Computed values

Within DFT (r2SCAN), Mg2N11Ti8 (P-1) is found to have a volume of 9.8 Å³/atom.
KTe2 (I4/mmm) was studied in r2SCAN+rVV10, where its formation energy equals -0.67 eV/atom.
Measurements on BFe3 (I-4) find a density of 7.3 g/cm³ (tetragonal). Within DFT (r2SCAN), t-BFe3 (I-4) is found to have a density of 7.53 g/cm³, an energy above competing phases of 37 meV/atom, a cohesive energy of 5.19 eV/atom and a states at Fermi level of 0.50 per eV per atom.
ordered NaIn0.5Al0.5Te2 (Pc) was studied in r2SCAN+rVV10, where its density equals 4.08 g/cm³ and its cohesive energy equals 3.08 eV/atom.
Within r2SCAN+rVV10, AsGeH (P3m1) is found to have a volume of 20.2 Å³/atom.
Bi3LuO6 (P31c) was studied in DFT (r2SCAN), where its volume equals 15.1 Å³/atom.
Within DFT (r2SCAN), Co4PtGa5 (P4/m) is found to have a formation energy of -0.25 eV/atom.
6H-GaP (P63mc) was studied in TASK, where its computed excess of the least direct gap over the band gap in TASK equals 0.16 eV.
a CaFe2O4-type BaLa2O4(0 0 1) slab was studied in DFT (r2SCAN), where its surface energy equals 0.66 J/m2.
CuLuO3 (Pnma) was studied in r2SCAN+U with independent particles and r2SCAN+U's gap, where absorption reaches 1 per μm (remark: by direct transitions alone, 0.05 eV above the indirect gap), where its photon energy at which absorption reaches 1 per μm equals 1.21 eV.
Within DFT (r2SCAN), Cu7S8Sn (F-43m) is found to have a formation energy of -0.36 eV/atom.
Within hybrid DFT (HSE06), orthorhombic perovskite CaHfS3 (wavelength: 248) is found to have a refractive index at 248 nm on HSE06's bands of 2.05 and a birefringence at 248 nm on HSE06's bands of 0.056.